YSc2In2N5 (Cmcm) by r2SCAN → average volume per atom 12.7 A^3/atom
TiSnSe4 (Imma), -2.25% biaxial strain in the (001) plane by PET-MAD-S 1.6 (machine-learned potential) → average volume per atom 24.3 A^3/atom